Compound; Symmetry; Theory; Result; experiment
CoMn3Hf2; R-3m; DFT (r2SCAN); "shear modulus 87 GPa; Young's modulus 211 GPa"; -
orthorhombic gallium sesquiselenide; Imm2; r2SCANh; "calculated least direct gap 1.79 eV; calculated band gap with spin-orbit coupling 1.66 eV; density 4.96 g/cm³; energy above competing phases 6 meV/atom"; "Ga2Se3 (α, sphalerite, F-43m): smallest direct gap = 2.1 eV; Ga2Se3 (β, Cc): band gap = 2.04 eV (77 K, indirect, electroabsorption)"
GaMn4Ti3H; P4/mmm; DFT (r2SCAN); volume 13.2 Å³/atom; -
Li2GaAlTe4; I-4; r2SCAN+rVV10; net moment 0.00 μB/atom; -